Computed values

PBE0-D3(BJ) on r2SCAN+rVV10 geometries predicts that the reaction Si-N + H2 → Si-H + H-N of one molecule with one Si-N bond in amorphous SiBCN with 8% H (modelled as Si28B24N54C8H10) (at one 1.74 Å bond picked as typical, with the attacked Si bonded to 4 N, and the leaving N to 1 B and 2 Si at angles of 116° and 121° to the bond) (remark: the glass is a bond-switching model; this glass's gap and easiest reactions may be those of defects) has a calculated Γ-point band gap of the cell before the molecule is introduced of 4.30 eV and a calculated Γ-point electronic gap of the cell in the initial state (molecule in place, not yet reacted) of 4.24 eV.

PBE0-D3(BJ) on r2SCAN+rVV10 geometries gives the reaction In-O + HF → In-F + H-O of one molecule with one In-O bond in In₂O₃ glass (at one 2.05 Å bond picked for a low product, with the attacked In bonded to 5 O, and the leaving O to 3 In at angles of 100° and 141° to the bond) (remark: a learned potential made the glass; the molecule falls apart with no barrier; the attacked bond doesn't fully break) a calculated zone-center band gap of the reacted supercell of 2.78 eV.

PBE0-D3(BJ) on r2SCAN+rVV10 geometries predicts that the reaction Hf-O + HCl → Hf-Cl + H-O of one molecule with one Hf-O bond in amorphous HfSiO4 (at one 1.95 Å bond picked for a low product, with the attacked Hf bonded to 6 O, and the leaving O to 2 Hf at an angle of 107° to the bond) (remark: a learned potential made the glass) has a calculated Γ-point band gap of the cell before the molecule is introduced of 6.72 eV.

PBE0-D3(BJ) on r2SCAN+rVV10 geometries gives the reaction Si-N + HF → Si-F + H-N of one molecule with one Si-N bond in Hf₂Si₂O₅N₂ glass (at one 1.71 Å bond picked for a low transition state, with the attacked Si bonded to 1 O and 3 N, and the leaving N to 1 Si and 2 Hf at angles of 122° and 130° to the bond) (remark: a learned potential made the glass; the molecule splits at another bond first; the attacked bond doesn't fully break) a calculated zone-center band gap of the reacted supercell of 4.74 eV.

PBE0-D3(BJ) on r2SCAN+rVV10 geometries gives the reaction P=O + NH3 → P(NH2)-OH of one molecule with one P=O bond in borophosphosilicate glass (Si₂₈B₆P₄O₇₅, B:P:Si = 3:2:14) (at one 1.45 Å bond picked for a low transition state, with the attacked P bonded to O at 1.45, O at 1.56, O at 1.57 and O at 1.58 Å, and the double bond's O to P at 1.45 Å, the 1st of 2 such) (remark: the glass is a bond-switching model) a calculated Γ-point band gap of the cell before the molecule is introduced of 7.77 eV, a calculated Γ-point electronic gap of the cell in the initial state (molecule in place, not yet reacted) of 6.74 eV, a calculated zone-center band gap of the transition-state supercell of 6.74 eV and a calculated zone-center band gap of the reacted supercell of 6.59 eV.

PBE0-D3(BJ) on r2SCAN+rVV10 geometries predicts that the reaction Si-F + H2 → Si-H + HF of one molecule with one Si-F bond in fluorosilicate glass (SiOF) with 7% F (modelled as Si36F8O68) (at one 1.58 Å bond picked as typical, with the attacked Si bonded to F at 1.58, O at 1.60, O at 1.61 and O at 1.61 Å, and the leaving F to 1 Si) (remark: the glass is a bond-switching model) has a calculated Γ-point band gap of the cell before the molecule is introduced of 8.46 eV, a calculated Γ-point electronic gap of the cell in the initial state (molecule in place, not yet reacted) of 8.52 eV, a calculated zone-center band gap of the transition-state supercell of 8.43 eV and a calculated zone-center band gap of the reacted supercell of 8.51 eV.

r2SCAN+rVV10 predicts that the reaction P=O + H2O → P(OH)-OH of one molecule with one P=O bond in glassy phosphosilicate network of composition Si₃₂P₄O₇₄ with 0.125 P atoms per Si (at one 1.45 Å bond picked as typical, with the attacked P bonded to O at 1.45, O at 1.55, O at 1.55 and O at 1.59 Å, and the double bond's O to 1 P) (remark: the glass is a bond-switching model) has a calculated Γ-point band gap of the cell before the molecule is introduced of 5.77 eV, a calculated Γ-point electronic gap of the cell in the initial state (molecule in place, not yet reacted) of 5.41 eV, a calculated zone-center band gap of the transition-state supercell of 5.42 eV and a calculated zone-center band gap of the reacted supercell of 5.67 eV.

PBE0-D3(BJ) on r2SCAN+rVV10 geometries gives the reaction Si-N + H2O → Si-OH + H-N of one molecule with one Si-N bond in Si₂N₂O glass (at one 1.75 Å bond picked as typical, with the attacked Si bonded to 4 N, and the leaving N to 3 Si at angles of 109° and 121° to the bond) (remark: a learned potential made the glass) a calculated Γ-point band gap of the cell before the molecule is introduced of 5.91 eV and a calculated Γ-point electronic gap of the cell in the initial state (molecule in place, not yet reacted) of 6.00 eV.

r2SCAN+rVV10 predicts that the reaction Si-C + NH3 → Si-NH2 + H-C of one molecule with one Si-C bond in amorphous Si₄₀O₄₀N₁₈C₁₀H₁₄ cell representing SiOCN with 11 at.% H (at one 1.84 Å bond picked as typical, with the attacked Si bonded to 1 O and 3 C, and the leaving C to 2 H and 2 Si at angles of 105°, 109° and 114° to the bond) (remark: the glass is a bond-switching model) has a calculated Γ-point band gap of the cell before the molecule is introduced of 4.68 eV, a calculated Γ-point electronic gap of the cell in the initial state (molecule in place, not yet reacted) of 4.54 eV, a calculated zone-center band gap of the transition-state supercell of 3.81 eV and a calculated zone-center band gap of the reacted supercell of 4.68 eV.

r2SCAN+rVV10 predicts that the reaction Si-N + NH3 → Si-NH2 + H-N of one molecule with one Si-N bond in amorphous Si4O5N2 (at one 1.71 Å bond picked as typical, with the attacked Si bonded to 1 O and 3 N, and the leaving N to 3 Si at angles of 113° and 119° to the bond) (remark: a learned potential made the glass; the attacked bond doesn't fully break) has a calculated zone-center band gap of the transition-state supercell of 4.13 eV and a calculated zone-center band gap of the reacted supercell of 3.82 eV.

r2SCAN+rVV10 predicts that the reaction Si-N + NH3 → Si-NH2 + H-N of one molecule with one Si-N bond in Si₃N₄ glass (at one 1.84 Å bond picked as typical, with the attacked Si bonded to 4 N, and the leaving N to 3 Si at angles of 102° and 118° to the bond) (remark: a learned potential made the glass) has a calculated Γ-point band gap of the cell before the molecule is introduced of 3.53 eV and a calculated zone-center band gap of the reacted supercell of 3.32 eV.

PBE0-D3(BJ) on r2SCAN+rVV10 geometries predicts that the reaction Al-O + H2O → Al-OH + H-O of one molecule with one Al-O bond in amorphous HfAl2O5 (at one 1.73 Å bond picked for a low transition state and for a low product, with the attacked Al bonded to 4 O, and the leaving O to 3 Al at angles of 116° and 125° to the bond) (remark: a learned potential made the glass; the molecule falls apart with next to no barrier; the attacked bond doesn't fully break) has a calculated zone-center band gap of the reacted supercell of 6.63 eV.

PBE0-D3(BJ) on r2SCAN+rVV10 geometries predicts that the reaction Zr-O + HCl → Zr-Cl + H-O of one molecule with one Zr-O bond in ZrO₂ glass (at one 2.18 Å bond picked as typical, with the attacked Zr bonded to 7 O, and the leaving O to 3 Zr at angles of 102° and 103° to the bond) (remark: a learned potential made the glass; the molecule splits at another bond first; the attacked bond doesn't fully break) has a calculated zone-center band gap of the reacted supercell of 5.94 eV.

PBE0-D3(BJ) on r2SCAN+rVV10 geometries gives the reaction Al-O + NH3 → Al-NH2 + H-O of one molecule with one Al-O bond in amorphous Zr2Al2O7 (at one 1.96 Å bond picked as typical, with the attacked Al bonded to 5 O, and the leaving O to 1 Al and 2 Zr at angles of 102° and 139° to the bond) (remark: a learned potential made the glass; the attacked bond doesn't fully break) a calculated zone-center band gap of the transition-state supercell of 5.38 eV and a calculated zone-center band gap of the reacted supercell of 5.14 eV.

PBE0-D3(BJ) on r2SCAN+rVV10 geometries predicts that the reaction Si-H + HF → Si-F + H2 of one molecule with one Si-H bond in hydrogenated amorphous silicon carbide (SiC:H) with 42% H (modelled as Si40C44H60) (at one 1.49 Å bond picked for a low transition state, with the attacked Si bonded to H at 1.49, C at 1.86, C at 1.90 and C at 1.92 Å, and the leaving H to 1 Si) (remark: the glass is a bond-switching model) has a calculated Γ-point band gap of the cell before the molecule is introduced of 4.32 eV, a calculated Γ-point electronic gap of the cell in the initial state (molecule in place, not yet reacted) of 4.33 eV, a calculated zone-center band gap of the transition-state supercell of 4.33 eV and a calculated zone-center band gap of the reacted supercell of 4.30 eV.

PBE0-D3(BJ) on r2SCAN+rVV10 geometries gives the reaction Hf-O + HF → Hf-F + H-O of one molecule with one Hf-O bond in amorphous HfO2 (at one 1.92 Å bond picked for a low transition state and for a low product, with the attacked Hf bonded to 7 O, and the leaving O to 2 Hf at an angle of 113° to the bond) (remark: a learned potential made the glass) a calculated Γ-point band gap of the cell before the molecule is introduced of 6.44 eV.

PBE0-D3(BJ) on r2SCAN+rVV10 geometries gives the reaction Si-O + H2O → Si-OH + H-O of one molecule with one Si-O bond in organosilicate glass (SiCOH) with two methyl groups to three Si (modelled as Si27C18O45H54) (at one 1.61 Å bond picked as typical, with the attacked Si bonded to 4 O, and the leaving O to 2 Si at an angle of 145° to the bond) (remark: the glass is a bond-switching model) a calculated Γ-point band gap of the cell before the molecule is introduced of 7.88 eV, a calculated Γ-point electronic gap of the cell in the initial state (molecule in place, not yet reacted) of 7.87 eV, a calculated zone-center band gap of the transition-state supercell of 7.86 eV and a calculated zone-center band gap of the reacted supercell of 7.90 eV.

PBE0-D3(BJ) on r2SCAN+rVV10 geometries gives the reaction B-O + H2O → B-OH + H-O of one molecule with one B-O bond in BSG oxide with a 4:15 B-to-Si atomic ratio (simulation cell Si₃₀B₈O₇₂) (at one 1.37 Å bond picked for a low transition state, with the attacked B bonded to 3 O, and the leaving O to 1 B and 1 Si at an angle of 124° to the bond) (remark: the glass is a bond-switching model) a calculated Γ-point band gap of the cell before the molecule is introduced of 8.24 eV, a calculated Γ-point electronic gap of the cell in the initial state (molecule in place, not yet reacted) of 7.83 eV, a calculated zone-center band gap of the transition-state supercell of 8.15 eV and a calculated zone-center band gap of the reacted supercell of 8.25 eV.

PBE0-D3(BJ) on r2SCAN+rVV10 geometries predicts that the reaction Mg-O + HF → Mg-F + H-O of one molecule with one Mg-O bond in amorphous MgSiO3 (at one 2.02 Å bond picked for a low product, with the attacked Mg bonded to 5 O, and the leaving O to 1 Si and 2 Mg at angles of 91° and 137° to the bond) (remark: a learned potential made the glass; a higher saddle may lie on the way) has a calculated zone-center band gap of the transition-state supercell of 6.19 eV.

PBE0-D3(BJ) on r2SCAN+rVV10 geometries gives the reaction Si-O + HBr → Si-Br + H-O of one molecule with one Si-O bond in SiO₂ glass (at one 1.64 Å bond picked for a low transition state, with the attacked Si bonded to 4 O, and the leaving O to 2 Si at an angle of 128° to the bond) (remark: a learned potential made the glass) a calculated Γ-point band gap of the cell before the molecule is introduced of 8.24 eV, a calculated Γ-point electronic gap of the cell in the initial state (molecule in place, not yet reacted) of 7.01 eV, a calculated zone-center band gap of the transition-state supercell of 6.33 eV and a calculated zone-center band gap of the reacted supercell of 7.20 eV.

PBE0-D3(BJ) on r2SCAN+rVV10 geometries predicts that the reaction Ta-N + HF → Ta-F + H-N of one molecule with one Ta-N bond in Ta₃N₅ glass (at one 1.91 Å bond picked for a low product, with the attacked Ta bonded to 4 N, and the leaving N to 3 Ta at angles of 109° and 133° to the bond) (remark: a learned potential made the glass) has a calculated Γ-point band gap of the cell before the molecule is introduced of 3.05 eV.

r2SCAN+rVV10 predicts that the reaction Si-N + H2 → Si-H + H-N of one molecule with one Si-N bond in hydrogenated amorphous silicon carbonitride (SiCN:H) with 39% H (modelled as Si36N22C28H54) (at one 1.79 Å bond picked for a low transition state, with the attacked Si bonded to 1 N and 3 C, and the leaving N to 3 Si at angles of 106° and 115° to the bond) (remark: the glass is a bond-switching model) has a calculated Γ-point band gap of the cell before the molecule is introduced of 3.94 eV, a calculated Γ-point electronic gap of the cell in the initial state (molecule in place, not yet reacted) of 4.00 eV and a calculated zone-center band gap of the reacted supercell of 3.87 eV.

PBE0-D3(BJ) on r2SCAN+rVV10 geometries gives the reaction Si-N + H2 → Si-H + H-N of one molecule with one Si-N bond in a-SiN:H with 20 at.% H (Si₄₄N₆₂H₂₆ model) (at one 1.71 Å bond picked as typical, with the attacked Si bonded to 4 N, and the leaving N to 3 Si at angles of 111° and 131° to the bond) (remark: the glass is a bond-switching model; the highest of 2 saddles; the attacked bond doesn't fully break) a calculated zone-center band gap of the transition-state supercell of 5.69 eV.

r2SCAN+rVV10 predicts that the reaction Si-Si + HF → Si-F + H-Si of one molecule with one Si-Si bond in Si-rich a-SiN:H with 13 at.% H (Si₅₂N₅₆H₁₆ model) (at one 2.44 Å bond picked for a low product, with the attacked Si bonded to 3 N and 1 Si, and the leaving Si to 3 N and 1 Si at angles of 90°, 114° and 119° to the bond) (remark: the glass is a bond-switching model; the highest of 2 saddles; a higher saddle may lie on the way) has a calculated zone-center band gap of the transition-state supercell of 2.49 eV.

PBE0-D3(BJ) on r2SCAN+rVV10 geometries gives the reaction Si-O + NH3 → Si-NH2 + H-O of one molecule with one Si-O bond in OSG network (SiCOH) of composition Si₃₂C₁₆O₄₈H₃₂ whose bridging units are 25% CH₂ (at one 1.62 Å bond picked as typical, with the attacked Si bonded to 4 O, and the leaving O to 2 Si at an angle of 144° to the bond) (remark: the glass is a bond-switching model) a calculated Γ-point band gap of the cell before the molecule is introduced of 7.01 eV, a calculated Γ-point electronic gap of the cell in the initial state (molecule in place, not yet reacted) of 6.80 eV, a calculated zone-center band gap of the transition-state supercell of 6.95 eV and a calculated zone-center band gap of the reacted supercell of 6.83 eV.

PBE0-D3(BJ) on r2SCAN+rVV10 geometries predicts that the reaction Al-O + H2O → Al-OH + H-O of one molecule with one Al-O bond in Al₂O₃ glass (at one 1.78 Å bond picked as typical, with the attacked Al bonded to 5 O, and the leaving O to 3 Al at angles of 129° and 136° to the bond) (remark: a learned potential made the glass) has a calculated Γ-point band gap of the cell before the molecule is introduced of 6.23 eV and a calculated Γ-point electronic gap of the cell in the initial state (molecule in place, not yet reacted) of 6.26 eV.

PBE0-D3(BJ) on r2SCAN+rVV10 geometries gives the reaction Si-H + H2 → Si-H + H2 of one molecule with one Si-H bond in a-Si:H with 10 at.% H (H₁₂Si₁₀₈ model) (at one 1.49 Å bond picked for a low transition state, with the attacked Si bonded to 2 H and 2 Si, and the leaving H to 1 Si) (remark: a learned potential made the glass) a calculated Γ-point band gap of the cell before the molecule is introduced of 2.33 eV, a calculated Γ-point electronic gap of the cell in the initial state (molecule in place, not yet reacted) of 2.33 eV and a calculated zone-center band gap of the reacted supercell of 2.33 eV.

PBE0-D3(BJ) on r2SCAN+rVV10 geometries gives the reaction Si-Si + HF → Si-F + H-Si of one molecule with one Si-Si bond in amorphous SiOₓ with x = 1.5 (modelled as Si44O66) (at one 2.33 Å bond picked as typical, with the attacked Si bonded to 1 O and 3 Si, and the leaving Si to 3 O and 1 Si at angles of 105°, 110° and 115° to the bond) (remark: the glass is a bond-switching model) a calculated Γ-point band gap of the cell before the molecule is introduced of 4.58 eV, a calculated Γ-point electronic gap of the cell in the initial state (molecule in place, not yet reacted) of 4.64 eV, a calculated zone-center band gap of the transition-state supercell of 4.60 eV and a calculated zone-center band gap of the reacted supercell of 4.52 eV.

PBE0-D3(BJ) on r2SCAN+rVV10 geometries predicts that the reaction Al-O + H2O → Al-OH + H-O of one molecule with one Al-O bond in Al₃O₃N glass (at one 1.79 Å bond picked as typical, with the attacked Al bonded to 2 O and 2 N, and the leaving O to 3 Al at angles of 89° and 131° to the bond) (remark: a learned potential made the glass; the attacked bond doesn't fully break) has a calculated zone-center band gap of the transition-state supercell of 5.45 eV and a calculated zone-center band gap of the reacted supercell of 5.53 eV.

PBE0-D3(BJ) on r2SCAN+rVV10 geometries gives the reaction Si-O + NH3 → Si-NH2 + H-O of one molecule with one Si-O bond in hydrogen-free a-SiOC containing 9 at.% carbon (Si₄₂C₁₀O₆₄ cell) (at one 1.61 Å bond picked as typical, with the attacked Si bonded to 4 O, and the leaving O to 2 Si at an angle of 122° to the bond) (remark: the glass is a bond-switching model) a calculated Γ-point band gap of the cell before the molecule is introduced of 6.71 eV, a calculated Γ-point electronic gap of the cell in the initial state (molecule in place, not yet reacted) of 6.66 eV, a calculated zone-center band gap of the transition-state supercell of 6.14 eV and a calculated zone-center band gap of the reacted supercell of 6.41 eV.

PBE0-D3(BJ) on r2SCAN+rVV10 geometries predicts that the reaction Al-O + H2O → Al-OH + H-O of one molecule with one Al-O bond in Al₂SiO₅ glass (at one 1.87 Å bond picked as typical, with the attacked Al bonded to 5 O, and the leaving O to 4 Al at angles of 84°, 123° and 138° to the bond) (remark: a learned potential made the glass; the highest of 2 saddles) has a calculated zone-center band gap of the transition-state supercell of 6.54 eV.

PBE0-D3(BJ) on r2SCAN+rVV10 geometries gives the reaction Si-Si + HF → Si-F + H-Si of one molecule with one Si-Si bond in a-SiOₓ (x = 1.75, Si₄₀O₇₀ model) (at one 2.37 Å bond picked for a low transition state, with the attacked Si bonded to 3 O and 1 Si, and the leaving Si to 3 O and 1 Si at angles of 107°, 110° and 112° to the bond) (remark: the glass is a bond-switching model; the highest of 2 saddles; a higher saddle may lie on the way) a calculated zone-center band gap of the transition-state supercell of 6.38 eV.